r2SCAN predicts that cleavage fracture on a (10-10) plane decorated with As_N substitutional defects in AlN (aluminum nitride) in #186 (wurtzite, 1.62 As atoms/nm² (1 per 4 primitive surface cells), charge-neutral supercell, cleaved across an interlayer spacing of 1.79 Å, both faces terminated by Al and N) (remark: not checked against measurements) has a change in the rigid work of separation per As atom (from the pure crystal's) of -2.26 eV, a peak traction (in rigid separation) of 41.4 GPa and a relative change in the peak traction (from the pure crystal's) of -7.1 %.